| Crystal | System | Functional | Remark | Result |
|---|---|---|---|---|
| hydroxylated monoclinic HfO2(-111), with 2.3 terminal OH and 2.3 bridging OH per nm² | reaction O-[C3H9Si]* + MoCl5 → O-MoCl4* + [C3H9Si]Cl at a full inhibitor layer of (dimethylamino)trimethylsilane (bound by SiMe3(NMe2) + H* → SiC3H9* + C2H7N; 3.1 per nm²), less one molecule per cell,, 1.31 nm² cell, gas at 10 Pa | transition-state theory on HSE06-D3(BJ)//r2SCAN+rVV10 | not checked against measurements; other bonds change too; the reference layer relaxed to a lower form; with estimated vibrations | log10 of the rate constant from the adsorbed state in s⁻¹ at 400 °C 6.8 |
| TiN(111), with a full layer of O in the places of the next N, and H on one O in three, carrying the product of O-H* + MoCp2H2 → O-MoH(C5H5)2* + H2 | reaction MoH(C5H5)2* + H2 → MoH2(C5H5)* + CpH, 0.93 nm² cell | rev-vdW-DF2//r2SCAN+rVV10 | not checked against measurements; the precursor's own reaction is doubtful; the reference surface relaxed to a lower form | energy of the separated products relative to the separated reactants -0.07 eV |
| amorphous SiO$_2$ surface with an OH density of 4.1 nm⁻² | reaction RuCpEt(CO)2 → Ru(C5H5)Et(CO)* + CO (RuCpEt(CO)2 = dicarbonyl(cyclopentadienyl)(ethyl)ruthenium) at a full inhibitor layer of acetic acid (bound by AcOH + OH* → C2H3O2* + H2O; 3.4 per nm²), less one molecule per cell,, 1.45 nm² cell, gas at 10 Pa | transition-state theory on rev-vdW-DF2//r2SCAN+rVV10 | not checked against measurements; an unconfirmed saddle; one patch of a glass that a learned potential made; the slab has a lower form; with estimated vibrations | log10 of the rate constant from the adsorbed state in s⁻¹ at 250 °C -8.5 |
| bare W(110) | bis(cyclopentadienyl)dihydridomolybdenum adsorbed on a full inhibitor layer of aniline (bound by aniline → C6H6N* + ½ H2; 2.7 per nm²), 1.48 nm² cell, gas at 10 Pa | transition-state theory on r2SCAN+rVV10 | not checked against measurements; with estimated vibrations | log10 θ$_{eq}$ of the intact molecule at 250 °C, neglecting reactions -5.2 |
| clean Cu(100) | reaction C4H9S* → C4H8 + SH* at a full inhibitor layer of butanethiol (bound by BuSH → C4H9S* + ½ H2; 5.9 per nm²), 1.01 nm² cell | r2SCAN+rVV10 | - | product-state length of the newly formed H–S bond 1.35 Å |
| clean Ru(0001) | bis(ethylcyclopentadienyl)ruthenium adsorbed on a full inhibitor layer of octylphosphonic acid (bound by OctPO3H2 → PC8H18O3* + ½ H2; 5.7 per nm²), less one molecule per cell,, 1.57 nm² cell | transition-state theory on rev-vdW-DF2//r2SCAN+rVV10 | not checked against measurements; the reference layer relaxed to a lower form; with estimated vibrations | log10 k$_{des}$ (k$_{des}$ in s⁻¹) for desorption of the intact molecule at 150 °C 12.3 |